Calculated properties

When ordered Mg$_{0.75}$Zn$_{0.25}$Se (I-42m, #121) is calculated with r2SCAN+rVV10, without spin-orbit coupling, over all directions, the mean electron mass is 0.20 electron masses. When a neutral tellurium vacancy (VTe) in In$_5$SnSb$_3$Te (P1, #1) is calculated with HSE06+D3, the change of the net moment by a vacancy is 0.00 μB. When Al32Sn15Te16Se (P-4) is calculated with HSEsol, the net moment is 0.0 μB per atom. When the (11-20) ordered Mg$_{0.25}$Zn$_{0.75}$O surface (P6$_3$mc, #186) is calculated with r2SCAN, the surface energy is 1.2 J/m². When Ga$_2$Ti$_4$N$_3$ (R-3m, #166) is calculated with r2SCAN, the volume is 12 Å³ per atom. We ran HSE06 on Na$_2$CdSe$_2$ (Ibam, #72) and found that its calculated band gap is 2.2 eV. When K$_2$CuPO$_4$ (C2/m, #12) is calculated with HSE06, the volume is 17 Å³ per atom. We ran HSE06 on AlSiAs (P3m1, #156) and found that its calculated band gap is 0.1 eV. We ran HSEsol on CaCu$_{16}$Be$_7$Ge$_8$Te$_{32}$ (P-4, #81) and found that its energy of formation is -0.3 eV per atom. We ran r2SCAN on Zn2Si3O8 (P4332) and found that its shear modulus is 86 GPa and its Young's modulus is 225 GPa. When Ni$_2$GeAs (P-6m2, #187) is calculated with LDA, the density is 8.27 g/cm³, the energy above competing phases is 6 meV/atom and the states at Fermi level is 0.59 per eV per atom. When LiRh$_2$O$_4$ (P2/m, #10) is calculated with r2SCAN, the volume is 11 Å³ per atom. We ran r2SCAN+rVV10 on MgHgIn4Se8 (R3m) and found that its bulk modulus is 62 GPa. When SiTeS (Cc) is calculated with r2SCAN+rVV10, the energy of formation is -0.4 eV per atom. When the (100) ordered Mg$_{0.75}$Cd$_{0.25}$VF$_4$ surface (Immm, #71) is calculated with r2SCAN+U, the surface energy is 0.7 J/m². We ran r2SCAN+rVV10 on AgBeAlTe$_3$ (P2$_1$, #4) and found that its volume is 27 Å³ per atom.